Calculated properties

a substrate-free HfO2 film 6 cation layers thick, cut parallel to the (100) plane of the cubic Fm-3m crystal (with 1 adsorbed H2O per face in a 25 Å² surface unit cell) was studied in LDA on r2SCAN+rVV10 geometries (remark: not checked against measurements; the film left that phase as it relaxed, and what it became depends on the search; sensitive to the arrangement of H), where its magnitude of the difference between its faces' vacuum levels equals 0.00 eV.

a free-standing (110) slab of nonpolar orthorhombic (Pbcn) Hf0.5Zr0.5O2 with 4 cation layers (3 H2O adsorbed on each side of the slab per 39 Å² cell, Hf and Zr on alternating planes, indexed to a 5.0 × 5.7 × 5.2 Å bulk cell) was studied in PBEsol on r2SCAN+rVV10 geometries (remark: not checked against measurements; it may have no barrier to the lower form; some molecules are loosely bound and turn easily; sensitive to the arrangement of H; only metastable), where its magnitude of the difference between its faces' vacuum levels equals 0.52 eV.